wurtzite GaN with Li on 4.17% of the cation sites and Si on 8.33% of the cation sites, stress-free, one quasi-random Ga42Si4Li2N48 cell, single domain | r²SCAN+rVV10 | frozen-ion piezoelectric constant e33: -0.83 C/m2 | internal-strain contribution to the piezoelectric constant e33: 1.64 C/m2 | elastic constant C33 without internal-strain relaxation: 471 GPa
dissociation of adsorbed CH₃CO into adsorbed CH₃C and O on the Ni/Si-terminated NiSi(111) surface | rev-vdW-DF2 (remark: not checked against measurements) | reaction energy relative to isolated adsorbed species, without coadsorbate interactions: -0.76 eV
hydroxylated α-cristobalite SiO₂(101) (single silanols, 4.9 OH/nm²), Mo atom (in Cl3HMoS; bonded to 3 Cl and S, and to O of the surface) of the adsorbed product of the step O-MoCl4* + H2S → O-MoCl3(SH)* + HCl (earlier: MoCl5 binds at O-H and loses Cl as HCl), coverage 0.61 per nm² | r²SCAN ΔSCF on r²SCAN+rVV10 geometries (remark: not checked against measurements; the product may have lower forms; less sure, as electrons probably drifted into a level that the hole pulls down; about the mean of a spin-split line; functionals disagree widely; less sure for a transition metal in a compound) | core-level Mo 3d5/2 binding-energy shift (relative to Mo bonded to 6 C in gaseous hexacarbonylmolybdenum): 3.32 eV | final-state (screening) part of the Mo 3d5/2 shift (relative to Mo bonded to 6 C in gaseous hexacarbonylmolybdenum): -0.62 eV
interstitial S atom beneath the Ir(111) surface, 1.7 S atoms/nm², most stable site 2.15 to 4.3 Å deep | rev-vdW-DF2 (remark: a host atom moved far off its site) | lowest of three vibrational eigenfrequencies with only the S atom free to move: 313 cm⁻¹ | S local vibrational mode (LVM) frequency, middle of three, host frozen: 321 cm⁻¹ | highest of the three vibrational frequencies of S (host atoms fixed): 466 cm⁻¹
pristine Cu(111), Cl atom (in Cl4Mo; bonded to Mo, and to 2 Cu of the surface; one of 2 alike) of the adsorbed product of the step MoCl5 → MoCl4* + Cl*, coverage 1.14 per nm² | r²SCAN ΔSCF on r²SCAN+rVV10 geometries (remark: its lab check passed, but had no case like this; the product may have lower forms) | BE(Cl 2p3/2) relative to the Fermi edge with single-line experimental calibration: 198.46 eV
amorphous In-Ga-Zn-O (In:Ga:Zn = 2:1:2), Ga atom (bonded to 4 O at 1.84 to 1.88 Å), defect-free, quenched sample 4 | r²SCAN (remark: such values missed their lab check; a learned potential made the glass) | ⁷¹Ga quadrupole coupling constant (C_Q): 24.1 MHz | EFG asymmetry parameter η: 0.43
one rhodium atom on an unsupported 1T-phase PtSe₂ monolayer with one selenium vacancy on the upper side | HSE06+rVV10 on r²SCAN+rVV10 geometries (remark: the same calculation in r2SCAN+rVV10 missed its lab check; a lower state that displaces an atom of the sheet isn't counted) | maximum binding energy over all sites, relative to the free atom (positive = bound): 4.70 eV | lowest-energy-site energy with respect to an adatom on the pristine monolayer: -2.22 eV
SrPb₃ (Pm3̄m), r2SCAN structure | LAK + Boltzmann transport with a constant relaxation time (remark: the same calculation in r2SCAN missed its lab check on Hall coefficients for a constant mean free path; the lattice has imaginary phonons at 295 K in one or more functionals) | ordinary Hall effect (OHE) coefficient at 295 K (weak field, negative for electrons): -11.8 ×10⁻¹⁰ m³/C
5-atom W cluster on clean W₂N(001) in the tetragonal β-Mo₂N structure type, unreacted with the surface | RPBE (remark: the same calculation in r2SCAN+rVV10 missed its lab check; rests on an intact structure that is metastable against reacting with the surface; the surface is metastable, as it has a lower form) | energy of the heaped or upright form less the flat-lying form: -0.23 eV
a free-standing (011) film of 3 cation layers cut from monoclinic (P21/c) HfO2, bare | one-shot HSE06 on r²SCAN+rVV10 orbitals and geometries (remark: not checked against measurements; the k-mesh can miss a band edge) | E_vac − E_CBM(bulk) at the surface with the higher vacuum level: 2.19 eV | EA (bulk band edge, lower-vacuum-level surface): 1.53 eV
exchange reaction AlF₃(g) + BCl₃(g) → AlClF₂(g) + BCl₂F(g) | ωB97X-D3(BJ) | interatomic distance R(Al-Cl) of the newly created bond in the first product: 2.06 Å | Mayer bond order of the new Al-Cl bond in the first product: 1.27 | q_Hirshfeld(Al) in product 1: 0.75 e | B-F distance (new bond, second product): 1.32 Å | Mayer bond order of the second product's new boron–fluorine bond: 1.27 | charge on the boron centre in the second product by Hirshfeld partitioning: 0.25 e
fluorinated bixbyite In2O3(111), with 10.1 F per nm², surface In atom (bonded to 3 O and 3 F; 1.9 Å below the surface's top heavy atom; one of 3 alike) | HSE06 ΔSCF on r²SCAN+rVV10 geometries (remark: its lab check passed, but had no case like this; one of several forms of this termination) | In 3d5/2 relative binding energy (substrate line set to zero): 0.82 eV
amorphous InGaZnO4, O atom (bonded to 3 In at 2.06 to 2.13 Å), defect-free, quenched sample 4 | LAK on r²SCAN geometries (remark: such values missed their lab check; a learned potential made the glass) | nuclear quadrupole coupling constant C_Q of ¹⁷O: 4.27 MHz
atomic Si adsorbed on Si/Ti-terminated C54-TiSi2(131) (axes a < b < c) | rev-vdW-DF2 (remark: this method missed its lab check) | E_f (vs. SiH₄(g), H₂(g)): -0.83 eV
PSG with a cation fraction P/(P + Si) of 1/9 (model Si₃₂P₄O₇₄), one H2 molecule, at one cell's lowest site, centred 3.06 Å from the nearest atom of the undisturbed glass, closest contact H to O 2.70 Å | rev-vdW-DF2 on r²SCAN+rVV10 geometries (remark: not checked against measurements; the glass is a bond-switching model) | energy of solution from the gas phase (negative if energetically favourable): -0.14 eV
gas-phase reaction AlH2(NEt2) → AlH2(NHEt) + C2H4 | PBE0-D3(BJ) (remark: not checked against measurements) | ΔH‡_298K for a single step: 299.0 kJ mol⁻¹ | single-step entropy of activation, ΔS‡, at 298 K and 1 bar: 5 J/(mol K)
aqueous conversion of [B(HO2)(OH)3]⁻ (tetrahedral, singlet, ligand bound by 1 O, protonated at O) to [BO(HO2)(OH)]⁻ (trigonal planar, singlet, ligand bound by 1 O, protonated at O), balanced by liquid water; ligand, in any protonation state: peroxide | ωB97M-V/SMD//B3LYP-D4 with no outer waters (remark: not checked against measurements) | standard Gibbs energy change at 25 °C: 18.9 kJ mol⁻¹
Co(acac)2 adsorbed on Si-terminated CoSi2(111) precovered with 4.0 Si per nm², 1.49 nm² cell, acac: acetylacetonate | r²SCAN+rVV10//rev-vdW-DF2 (remark: the same calculation in rev-vdW-DF2 missed its lab check on clean surfaces; may be bound too weakly, as this method favours another spin) | surface binding energy of the adsorbate, Eb (negative if bound): -2.27 eV
Al at the Σ9 (221)[1-10] symmetric tilt grain boundary in bcc Mo, one solute atom per 0.89 nm² | GGA-PBEsol (remark: only its sign in r2SCAN was checked against measurements) | Rice-Wang strengthening energy per solute atom (positive = strengthening, negative = embrittling), solute in its most stable site on either fracture surface: -0.65 eV
amorphous Si₄O₅N₂ with one added In atom, mean over cells' lowest sites | PBEsol on r²SCAN geometries (remark: not checked against measurements; a learned potential made the glass; inside a band) | (+3/+2) thermodynamic transition level above the valence band edge: -0.74 eV | (+2/+1) thermodynamic transition level above the valence band edge: -0.23 eV
AlN(101̄0) passivated with one NH₂ group on every outermost Al and one H atom on every outermost N, band of the wag of NH2 bonded to Al and Mo (mixed with the twist of NH2 bonded to Al and Mo; one mode per cell) at the reacting site after the step N-H* + MoO2Cl2 → N-MoO2Cl* + HCl, 0.9 nm² cell | rev-vdW-DF2 (remark: not checked against measurements; the product may have lower forms) | per-cell infrared absorption intensity for light polarized normal to the surface: 2.0 km/mol
gas-phase reaction HN(CH3)2 + SiCl(OSiH3)3 → HCl + Si(OSiH3)3(N(CH3)2), second reactant: a molecular model of a chloride; surface modeled: silica | ωB97X-D3(BJ) | relative entropy ΔS of the singlet TS in step 1 of 2 at 298 K and 1 bar (separated reactants as zero): -234.4 J/(mol K) | ZPE contribution to ΔH‡ referenced to infinitely separated reactants (singlet channel, step 1 of 2): 14.2 kJ mol⁻¹
β-Si3N4(0001) with 6.0 NH2 and 6.0 NH per nm², band of the N-H stretch of weakly hydrogen-bonded NH bonded to two Si (one mode per cell) at the reacting site before the step N-MoF5* + NH3 → N-MoF4(NH2)* + HF (earlier: MoF6 binds at N-H and loses F as HF; one surface proton had also moved), 1.5 nm² cell | GGA-PBEsol (remark: such values missed their lab check in r2SCAN+rVV10) | harmonic wavenumber: 3120 cm⁻¹
gas-phase dissociative ionization e⁻ + Mo(PhEt)2 → Mo(PhEt) + PhEt⁺ + 2 e⁻, PhEt: ethylbenzene | PBE0-D3(BJ)//ωB97X-D3(BJ) (remark: not checked against measurements) | thermochemical threshold Eth(0 K): 12.14 eV
Al₃Sc (scandium trialuminide) (Pm3̄m), interstitial N atom, most stable site, N next to 4 Al and 2 Sc, N taken from NH3 with release of H2 | RPBE on rescaled r²SCAN geometries (remark: not checked against measurements) | solution energy without ZPE correction: 0.70 eV | E_sol incl. r2SCAN ZPE: 0.29 eV
gas-phase reaction HfCl3(NHiPr) → HfCl3(NH2) + propene | transition-state theory on ωB97M(2)//PBE0-D3(BJ) (remark: not checked against measurements) | common logarithm of the unimolecular rate coefficient in the high-pressure limit (s⁻¹), 200 °C: -18.5 | common logarithm of the unimolecular rate coefficient in the high-pressure limit (s⁻¹), 300 °C: -12.7 | common logarithm of the unimolecular rate coefficient in the high-pressure limit (s⁻¹), 400 °C: -8.6
HfZrO₄ (HZO) (Pc), vacancy–N defect pair (V_O–N_O), polar orthorhombic phase, Hf and Zr in alternate (001) planes, charge 0, spin 1/2, on the O site with 1 Hf and 2 Zr at a mean 2.11 Å and the O site with 2 Hf and 2 Zr at a mean 2.19 Å, about C1 symmetry, nucleus: Zr with 6 O at 2.10 to 2.22 Å, with the most spin | HSE (remark: the isotropic part lacks core polarization) | ⁹¹Zr dipolar hyperfine term T (A∥ = a_iso + 2T): -16.3 MHz
intermediate of the gas-phase ligand exchange Ni(CH2CHCH2)Cp + Al(CH3)3 → Ni(CH3)Cp + Al(CH2CHCH2)(CH3)2, singlet, with both the old and the new bonds | r²SCAN-D4//ωB97X-D3(BJ) (remark: not checked against measurements) | H(298 K) − ΣH(free reactants, 298 K): -8.0 kJ mol⁻¹
gaseous CoH(OH)(CO)2(NO) | r²SCAN-D4//ωB97X-D3(BJ) (remark: spin-contaminated) | triplet energy relative to the singlet state: 59.8 kJ mol⁻¹
surface reaction RhCl(PF₃)₂(ads) + AlH₂(ads) → Rh(PF₃)₂(ads) + AlH₂Cl(ads) on Rh(111) | RPBE//rev-vdW-DF2 (remark: a bond is so stretched that an adsorbate may be little more than its pieces) | Ea relative to separately adsorbed reactants: 0.15 eV
gas-phase dissociative electron attachment e⁻ + InCl2(SMe) → InCl(SMe) + Cl⁻ | B2GP-PLYP-D3(BJ)//ωB97X-D3(BJ) (remark: not checked against measurements) | thermochemical threshold Eth(0 K): 0.20 eV
Mo at an Ti site in a-Ti₄₇N₃₃O₂₀, mean over sites | r²SCAN (remark: not checked against measurements; a learned potential made the glass) | E_sub (vs. bulk Mo and bulk Ti): 2.53 eV